Simulation summary

compound & system & functional & remark & result \\
\hline
amorphous Ga-Zn oxide (Ga:Zn = 5:1) & O atom (bonded to 3 Ga and 1 Zn; 2.94 Å from the defect) at interstitial H (charge +1; as a hydroxyl; nearest metals Ga at 2.4 Å, Zn at 2.5 Å, Zn at 2.5 Å, Ga at 2.6 Å and Ga at 2.8 Å) & DFT (r2SCAN) & such values missed their lab check; a learned potential made the glass & C_Q (e²qQ/h) of ¹⁷O -3.00 MHz; asymmetry parameter of the nuclear quadrupole interaction 0.65 \\
In$_2$O$_3$ in the amorphous state & O atom (bonded to 3 In; 3.15 Å from the defect) at interstitial H (charge -1; as a hydroxyl; nearest metals In at 2.6 Å, In at 2.7 Å, In at 2.8 Å, In at 2.8 Å and In at 2.9 Å) & HSE06 on r2SCAN geometries & such values missed their lab check; a learned potential made the glass; metals trap two of the electrons, and in HSE06 such forms are almost never as stable as charge +1; includes a lasting rearrangement of the glass; the sign means little, as η is near 1 & C_Q (e²qQ/h) of ¹⁷O -4.17 MHz \\
amorphous ternary oxide containing indium and zinc in a mole ratio of 5 to 1 & O atom (bonded to 4 In; 3.51 Å from the defect) at interstitial H (charge -1; as H on metal; nearest metals In at 1.9 Å, In at 1.9 Å, In at 3.2 Å, In at 3.2 Å and In at 3.5 Å) & LAK on r2SCAN geometries & such values missed their lab check; a learned potential made the glass; usually not the lowest form at this charge; includes a lasting rearrangement of the glass; the sign means little, as η is near 1 & C_Q (e²qQ/h) of ¹⁷O 2.30 MHz \\
amorphous InGaZnO_x (In/Ga/Zn molar ratio 1/3/6) & O atom (bonded to 1 Ga and 3 Zn; 3.96 Å from the defect) at an O vacancy holding one H (charge +1; as H on metal; the missing O was bonded to 1 Ga and 3 Zn; nearest metals Ga at 1.7 Å, Zn at 2.0 Å, Zn at 2.1 Å, Zn at 2.6 Å and Zn at 3.4 Å) & DFT (r2SCAN) & such values missed their lab check; a learned potential made the glass; the sign means little, as η is near 1 & C_Q (e²qQ/h) of ¹⁷O -2.74 MHz; asymmetry parameter of the nuclear quadrupole interaction 0.98 \\
amorphous InGaZnO_x (In/Ga/Zn molar ratio 1/3/2) & O atom (bonded to 2 In, 1 Ga and 1 Zn; 3.46 Å from the defect) at an O vacancy holding one H (charge +1; as H on metal; the missing O was bonded to 2 In and 1 Ga; nearest metals In at 1.9 Å, In at 2.1 Å, Ga at 2.8 Å, Zn at 3.3 Å and Ga at 3.4 Å) & HSE06 on r2SCAN geometries & such values missed their lab check; a learned potential made the glass & C_Q (e²qQ/h) of ¹⁷O -2.96 MHz \\
amorphous ternary oxide containing gallium and zinc in a mole ratio of 2 to 1 & O atom (bonded to 1 Ga and 3 Zn; to 2 Ga and 3 Zn without the defect; 2.32 Å from the defect) at an O vacancy holding two H (charge +2; as one H on metal and a hydroxyl; the missing O was bonded to 2 Ga and 2 Zn; nearest metals Ga at 1.9 Å, Zn at 1.9 Å, Ga at 2.4 Å, Zn at 2.5 Å and Zn at 3.3 Å) & LAK on r2SCAN geometries & such values missed their lab check; a learned potential made the glass & C_Q (e²qQ/h) of ¹⁷O -3.23 MHz \\
amorphous ternary oxide containing indium and gallium in a mole ratio of 2 to 1 & O atom (bonded to 3 In; 3.30 Å from the defect) at an O vacancy holding one H (charge -1; as H on metal; the missing O was bonded to 4 In; nearest metals In at 2.0 Å, In at 2.2 Å, In at 2.4 Å, In at 2.6 Å and Ga at 3.4 Å) & HSE06 on r2SCAN geometries & such values missed their lab check; a learned potential made the glass; it may ionize in a larger cell; metals trap two of the electrons, and in HSE06 such forms are almost never as stable as charge +1; includes a lasting rearrangement of the glass & C_Q (e²qQ/h) of ¹⁷O 5.73 MHz \\
amorphous InGaZnO_x (In/Ga/Zn molar ratio 2/3/1) & O atom (bonded to 2 Ga and 1 Zn; 2.69 Å from the defect) at an O vacancy holding one H (charge -1; as H on metal; the missing O was bonded to 2 In and 1 Ga; nearest metals In at 1.6 Å, Ga at 2.4 Å, In at 2.4 Å, Ga at 2.8 Å and Zn at 3.1 Å) & HSE06 on r2SCAN geometries & such values missed their lab check; a learned potential made the glass; metals trap two of the electrons, and in HSE06 such forms are almost never as stable as charge +1 & C_Q (e²qQ/h) of ¹⁷O 5.89 MHz \\